DFT results

α-BeO, Ba dopant on a Be site (BaBe); DD-RSH-CAM (remark: this charge state isn't settled); distance from the Ba atom to its nearest neighbour, O (charge -2): 2.25 Å; displacement of the Ba atom from the lattice site (charge -2): 0.03 Å; distance from the Ba atom to its nearest neighbour, O (charge -4): 2.26 Å; displacement of the Ba atom from the lattice site (charge -4): 0.04 Å